Simulation summary

## GaPt2Mn [Fm-3m, #225]
PBEsol results
remark: without LO-TO splitting
highest Γ-point phonon frequency: 218 cm-1

## Sc5YN6 [P-3m1, #164]
PET-MAD-S 1.6 (machine-learned potential) results
remark: without LO-TO splitting
highest Γ-point phonon frequency: 654 cm-1

## chalcopyrite zinc tin diarsenide
MACE-MPA-0 (machine-learned potential) results
remark: without LO-TO splitting
highest Γ-point phonon frequency: 231 cm-1

## Ti2Se [P6_3/mmc, #194], -1.2% biaxial strain in the (0001) plane
PBEsol results
remark: without LO-TO splitting
highest Γ-point phonon frequency: 332 cm-1

## GaNi6Nb [P-6m2, #187]
SevenNet-l3i5 (machine-learned potential) results
remark: without LO-TO splitting
highest Γ-point phonon frequency: 295 cm-1

## Hg2Br3I [Cm], at 0.5 GPa
SevenNet-l3i5+D3(BJ) (machine-learned potential) results
remark: without LO-TO splitting
highest Γ-point phonon frequency: 212 cm-1

## palmierite-type strontium orthovanadate
PBEsol results
remark: without LO-TO splitting
highest Γ-point phonon frequency: 889 cm-1

## Sc2Au2SeS3 [Cm, #8]
r²SCAN results
remark: without LO-TO splitting
highest Γ-point phonon frequency: 352 cm-1